DFT results

diamond cubic Si, complex formed by substitutional bismuth and substitutional bismuth, total magnetic moment 0 μB for q = +2 and 1 μB for q = +1 / DFT (r2SCAN) (remark: one charge is never the lowest (negative U); the pair isn't bound at some charges; depends on the cell's size; such energies were too low in their lab check) / Eem^vert (e⁻ capture, initial q = +2): 0.29 eV / vertical absorption energy for exciting an electron from the defect at charge +1 to the conduction band: 0.32 eV / vertical PL energy, valence band hole captured by the defect at q = +1: 0.46 eV / optical ionization energy (vertical) for hole detrapping from charge +2: 0.48 eV
baddeleyite-type HfO2, complex formed by barium replacing hafnium and a hydrogen interstitial defect, total magnetic moment 1 μB for q = -2 and 0 μB for q = -3 / DD-r2SCAN (remark: one charge is never the lowest (negative U); such values missed their lab check) / Eem^vert (e⁻ capture, initial q = -2): 1.53 eV / vertical absorption energy for exciting an electron from the defect at charge -3 to the conduction band: 5.14 eV
β-Ga2O3 [C2/m], Sb on Ga's site, on the Ga site with 6 O neighbours at a mean 2.00 Å, net spin 1 μB at charge +1 and 0 μB at charge 0 / hybrid DFT (HSE06) (remark: one charge is never the lowest (negative U); the host also self-traps holes; such energies were too low in their lab check) / vertical PL energy, valence band hole captured by the defect at q = 0: 2.11 eV
cubic Y2O3 [Ia-3, cubic], zinc replacing yttrium, on Y bonded to 6 O at 2.28 Å on average, magnetization 1 μB per cell at charge 0 and 0 μB per cell at charge -1 / HISS (remark: the same atoms are lower as another defect; the host also self-traps holes; such values missed their lab check) / vertical PL energy, valence band hole captured by the defect at q = -1: 0.37 eV / optical ionization energy (vertical) for hole detrapping from charge 0: 3.03 eV